Crystal  Case  Method  Remark  Result
amorphous Ta4N5 with one added Hf atom  largest interstitial voids as initial sites, relaxed, arithmetic mean over sites  RPBE on r2SCAN geometries  the same calculation in r2SCAN missed its lab check; a learned potential made the glass; an estimate, as the glass settled further at some sites; some hops don't start from their lowest state; some hops end in hardly any well; single hops understate the barrier to diffusion  solution energy at the easiest hop's saddle against bulk Hf 0.77 eV
an extra Nb atom in amorphous NbN  relaxed from the largest voids, mean over sites  DFT-r2SCAN  this method missed its lab check; a learned potential made the glass; an estimate, as the glass settled further at some sites; the glass settled further at some sites; other atoms move most in some hops; single hops understate the barrier to diffusion  solution energy at the easiest hop's saddle against bulk Nb 1.96 eV
amorphous Ta36Si14N50 with one added Cu atom  largest interstitial voids as initial sites, relaxed, arithmetic mean over sites  DFT-r2SCAN  this method missed its lab check; a learned potential made the glass; other atoms move most in some hops; some hops end in hardly any well; the glass settled further at some sites; an estimate, as the glass settled further at some sites; single hops understate the barrier to diffusion  solution energy at the easiest hop's saddle against bulk Cu 1.79 eV
an extra Pt atom in amorphous Pd80Si20  relaxed from the largest voids, mean over sites  RPBE on r2SCAN geometries  not checked against measurements; a learned potential made the glass; some hops end in hardly any well  solution energy at the easiest hop's saddle against bulk Pt 1.22 eV
amorphous NbN with one added Mg atom  largest interstitial voids as initial sites, relaxed, arithmetic mean over sites  RPBE on r2SCAN geometries  the same calculation in r2SCAN missed its lab check; a learned potential made the glass; an estimate, as the glass settled further at some sites; the glass settled further at some sites; single hops understate the barrier to diffusion  solution energy at the easiest hop's saddle against bulk Mg 1.65 eV
amorphous W2C with one added Mg atom  largest interstitial voids as initial sites, relaxed, arithmetic mean over sites  PBEsol on r2SCAN geometries  the same calculation in r2SCAN missed its lab check; a learned potential made the glass; an estimate, as the glass settled further at some sites; single hops understate the barrier to diffusion  solution energy at the easiest hop's saddle against bulk Mg 3.99 eV
amorphous Ru50Zr50 with one added Mg atom  largest interstitial voids as initial sites, relaxed, arithmetic mean over sites  RPBE on r2SCAN geometries  not checked against measurements; a learned potential made the glass; some hops end in hardly any well  solution energy at the easiest hop's saddle against bulk Mg 1.61 eV
an extra Zr atom in amorphous W2N  relaxed from the largest voids, mean over sites  RPBE on r2SCAN geometries  the same calculation in r2SCAN missed its lab check; a learned potential made the glass; an estimate, as the glass settled further at some sites; single hops understate the barrier to diffusion  solution energy at the easiest hop's saddle against bulk Zr 0.87 eV